Computed values

We ran rev-vdW-DF2 on Pd in place of one Si atom 4.2 Å below the Si-terminated MnP-type RhSi(011) surface (axes b < a < c) and found that its vertical position of Pd above the clean surface's outermost atoms is -4.22 Å, its displacement Δr of Pd from its nominal lattice site is 0.24 Å, its minimum Pd–Si interatomic distance is 2.43 Å, its minimum Pd–Rh interatomic distance is 2.60 Å, its Bader charge on Pd is -0.42 e and its max. host atom displacement is 0.38 Å.